First-principles data

RhIrPd (space group Pmmn) was studied in r2SCAN, where its computed band gap including spin-orbit coupling equals 0.00 eV.